Within r2SCAN+rVV10, AgXe2F10P (#140) is found to have a compression modulus of 37 GPa. IrNiLiF6 (#102) was studied in r2SCAN+U, where its mn* parallel to the (001) plane equals 15 m₀ and its me* along c equals 11 m₀. Sc3NS2 (P-3m1) was studied in r2SCAN, where its principal component of the electric field gradient at the nitrogen site equals -0.46 ×10²¹ V/m², its nitrogen electric field gradient (EFG) asymmetry parameter equals 0.00, its magnitude of e²qQ/h at the N site equals 0.230 MHz, its position of the highest-frequency peak in the nitrogen NQR spectrum equals 0.172 MHz, its principal component of the electric field gradient at the sulfur site equals 1.96 ×10²¹ V/m² and its sulfur electric field gradient (EFG) asymmetry parameter equals 0.00. Within r2SCAN+rVV10, C20H17ClN2O4 (P1) is found to have an electron effective mass for density of states calculations of 13 m₀, a 300 K effective density of conduction-band states NC of 1.2e+21 cm⁻³, an energy separation to the next conduction band of 1.01 eV, a hole mass of 11 m₀, a hole density-of-states effective mass of 11 m₀ and an effective valence band density of states (300 K) of 8.7e+20 cm⁻³. Within r2SCAN, Ga4Ru4Sr3 (#217) is found to have a plasma frequency of 1.54 eV, an rms band velocity at the Fermi level of 2.69 ×10⁵ m/s and a λ × ρ0 of 58.9 ×10⁻¹⁶ Ω m². Within r2SCAN, V2NiIr9 (P4/mmm) is found to have a NN V–Ir separation of 2.62 angstrom, a NN Ir–Ir separation of 2.67 angstrom and a NN Ni–Ir separation of 2.69 angstrom. Er4Na5Si4O16F (#82) was studied in HSE06 (remark: 4f levels left out), where its computed electronic band gap equals 6.73 eV. Within r2SCAN, Ir5NiMg2B2 (#127) is found to have a D(EF) with spin-orbit interaction of 0.37 per eV per atom and a spin-orbit-corrected cohesive energy E_coh of 5.64 eV/atom.